Computed values

According to r²SCAN, SrRhAl4 (Pmma) has a n(Rh 4d) per atom summed over filled states of 8.5, a centroid of the occupied Rh 4d PDOS (E_F = 0) of -3.22 eV, a n(Al 3p) per atom summed over filled states of 2.3 and a centroid of the occupied Al 3p PDOS (E_F = 0) of -2.98 eV.
At the r²SCAN level, Ba3Mg4Ag2 (C2/m) shows a N(E_F) of 0.91 per eV per atom.
According to r²SCAN, Gd2MoO6 (I-42m) has a separation of the two highest valence bands in the VBM spin channel of 0.02 eV.
At the r²SCAN level, SrNiIr2Ga4 (R-3m) shows an imaginary dielectric function ε_2 (interband only) at 3 eV of 9.0 and an imaginary dielectric function ε_2 (interband only) at 5 eV of 5.5.
According to r2SCAN+rVV10, Ag2AuSnTe4 (I-42m) has a bulk elastic modulus of 51 GPa.
At the r²SCAN level, ZnIn14Ga (Cmmm) shows an average volume per atom of 25.1 A^3/atom.
According to r²SCAN, Fr5IrO6 (C2/m) has a n(Ir 5d) per atom summed over filled states of 5.9, a centroid of the occupied Ir 5d PDOS (E_F = 0) of -5.40 eV, a n(O 2p) per atom summed over filled states of 5.0 and a centroid of the occupied O 2p PDOS (E_F = 0) of -2.48 eV.
According to r2SCAN+U+rVV10, Rb2CrBr6 (Fm-3m) has an electric field gradient V_zz at Rb of 0.00 ×10²¹ V/m², an electric field gradient V_zz at Cr of -0.01 ×10²¹ V/m², an electric field gradient V_zz at Br of 13.3 ×10²¹ V/m², a (V_xx − V_yy)/V_zz at the Br site of 0.00, a magnitude of the Br quadrupole coupling constant of 99.0 MHz and a highest nuclear quadrupole resonance frequency of bromine of 49.5 MHz.
According to r²SCAN, fluorite-type PtGa2 (Fm-3m) has an avg. Bader charge (Pt) of -1.40 e and an avg. Bader charge (Ga) of 0.70 e.
According to r2SCAN+rVV10, Y3NTe3 (P21/c) has a shortest Y–N bond length of 2.20 angstrom and a shortest Y–Te bond length of 3.01 angstrom.
According to HSE, Cs2Tl3Sb (C2/c) has a calculated band gap with SOC of 0.00 eV.
According to r²SCAN, NpTaO4 (P2/c) has a shortest Ta–O bond length of 1.88 angstrom and a shortest Np–O bond length of 2.38 angstrom.
At the r²SCAN level, La2Pd5 (Cccm) shows an avg. Bader charge (La) of 1.45 e and an avg. Bader charge (Pd) of -0.58 e.
According to r²SCAN, Sr3Al2TiO8 (P-3m1) has an in-plane (ab) electron effective mass of 3.6 m0 and an electron effective mass along c of 47 m0.
At the r2SCAN+rVV10 level, the 121Sb Mössbauer spectrum of BaPdSnSb (Cmcm) shows a Sb isomer shift δ (vs. InSb) of -0.67 mm/s, a Mössbauer quadrupole coupling of antimony of 13.78 mm/s, an electric field gradient V_zz at Sb of -31.4 ×10²¹ V/m² and a (V_xx − V_yy)/V_zz at the Sb site of 0.76.
At the r²SCAN level, W2MoAl (P4_2/mmc) shows a n(W 5d) per atom summed over filled states of 5.0, a centroid of the occupied W 5d PDOS (E_F = 0) of -2.93 eV, a n(Mo 4d) per atom summed over filled states of 5.3, a centroid of the occupied Mo 4d PDOS (E_F = 0) of -2.85 eV, a n(Al 3p) per atom summed over filled states of 2.3 and a centroid of the occupied Al 3p PDOS (E_F = 0) of -3.65 eV.
At the r²SCAN level, Ti6CoSb2 (P-62m) shows a net spin moment of 0.00 μB per atom.
According to r2SCAN+rVV10, AgCrP2Se6 (C2) has a hole effective mass along [010] of 0.59 m0, a m*_h (∥ [101]) of 0.63 m0 and a hole mass m_h at 6 degrees from [10−1] of 5.1 m0.
According to r²SCAN, W4SiB (P4/mcc) has a magnitude of the B quadrupole coupling constant of 1.06 MHz and a highest nuclear quadrupole resonance frequency of boron of 0.528 MHz.
At the r²SCAN level, La2MgSn (P4/mmm) shows a mean La Bader volume of 28.2 Å^3, a mean Mg Bader volume of 22.2 Å^3 and a mean Sn Bader volume of 43.3 Å^3.
At the r²SCAN level, Sr2Pd3GeSb4 (P-4m2) shows a DOS(E_F) (with SOC) of 0.34 per eV per atom.
According to r2SCAN+rVV10 shifted to the HSE06 gap, Tl3AtBr2 (Immm) has a refractive index n_a at 589 nm of 2.55, a refractive index n_b at 589 nm of 2.62 and an index of refraction along c at a wavelength of 589 nm of 2.55.
According to r²SCAN, Ti3SiC (Cmcm) has a 450 nm reflectance of 47 %, a 550 nm reflectance of 45 %, a 633 nm reflectance of 47 % and a 650 nm reflectance of 48 %.
At the r²SCAN level, Mg2VPd9 (P4/mmm) shows a distance between nearest palladium atoms of 2.71 angstrom, a shortest V–Pd bond length of 2.71 angstrom and a shortest Mg–Pd bond length of 2.76 angstrom.
At the r²SCAN level, BaIrCuGa (R3m) shows a n(Ba 5p) per atom summed over filled states of 6.0, a centroid of the occupied Ba 5p PDOS (E_F = 0) of -13.83 eV, a n(Ir 5d) per atom summed over filled states of 8.4, a centroid of the occupied Ir 5d PDOS (E_F = 0) of -2.35 eV, a n(Cu 3d) per atom summed over filled states of 9.7 and a centroid of the occupied Cu 3d PDOS (E_F = 0) of -3.15 eV.
According to r²SCAN, NbInSb (Fddd) has a ratio of absorption cross-section to particle volume for a small sphere suspended in water at wavelengths of 400 to 700 nm of 8.7 μm²/μm³ and a ratio of absorption cross-section to particle volume for a small sphere suspended in water at wavelengths of 700 to 1350 nm of 4.0 μm²/μm³.
At the r²SCAN level, Cu4AuZn4 (I4/mmm) shows a magnitude of the Zn quadrupole coupling constant of 3.48 MHz and a highest nuclear quadrupole resonance frequency of zinc of 0.943 MHz.
At the r²SCAN level, Sc2Fe2Ga (Immm) shows a distance between nearest iron atoms of 2.38 angstrom, a shortest Fe–Ga bond length of 2.48 angstrom and a shortest Sc–Fe bond length of 2.77 angstrom.
According to r2SCAN+rVV10, Rb2AcSbTe4 (P2/m) has an effective mass of electrons of 0.28 m0.
At the r²SCAN level, YPdTl (P-62m) shows a shear modulus G of 29.0 GPa, a Young's modulus of 78.8 GPa, a ν of 0.36, a crystallographic density D_x of 9.99 g cm⁻³, a bulk modulus B of 91.0 GPa and a universal anisotropy index A^U of 0.28.
According to r²SCAN, K3NaZn2Sn2 (Pm) has a splitting of the top two valence bands of 0.56 eV.
According to r²SCAN, Ni2CoTe4 (Imma) has a bulk elastic modulus of 88 GPa.